3C-SiC, Pb substituting for Si (Pb(Si)), uncharged by r²SCAN + T-matrix and Boltzmann transport (remark: this method missed its lab check; rough, as it's largely extrapolated to long waves) → lattice part of the thermal conductivity at 300 K with 1 × 10²¹ defects per cm³ 47.0 W/(m K)